First-principles data

Compound & Symmetry & System & Method & Remark & Result \\
\hline
AgTa3O8 & Ibam & (011) surface & band alignment (HSE06, as a correction to r2SCAN) & about 1.1 eV less on a face of like energy & barrier for holes from GaAs by HSE06 2.85 eV \\
Mg2HgCdS4 & Pc & - & r2SCAN+rVV10 & - & volume 23.8 Å³/atom \\
Cd2ZnS3(132) & Imm2 & - & r2SCAN meta-GGA & - & surface energy 0.48 J/m2 \\
pseudowollastonite-type SrSiO3 & - & - & r2SCAN for the defects, against the other code's G0W0 band edges & - & p-type doping limit above G0W0's valence-band top 2.19 eV; n-type doping limit below G0W0's conduction-band bottom 0.76 eV \\
Ce2MgNi2 & P4/mbm & - & r2SCAN meta-GGA & - & bulk modulus 68 GPa \\
Cs8Cd7In8ReF48 & Cm & - & r2SCAN meta-GGA & - & density 4.97 g/cm³; energy above competing phases 55 meV/atom; cohesive energy 3.86 eV/atom; states at Fermi level 0.05 per eV per atom \\
M6C-type W3Fe3C(111) & - & - & RPBE & - & adsorption energy of whole CO in RPBE -1.56 eV \\
ZnPbSb2 & I-42d & - & r2SCAN+rVV10 & - & shear modulus 21 GPa; Young's modulus 54 GPa \\